Calculated properties

BiZnHgBr(11$\bar{2}$0) surface [No. 156], 9.4 Å thin film
functional: GGA-PBEsol
ionization energy: 4.7 eV

monoclinic yttrium orthoniobate(010) surface, 10.9 Å thin film
functional: HSE06@PBE
ionization energy: 8.3 eV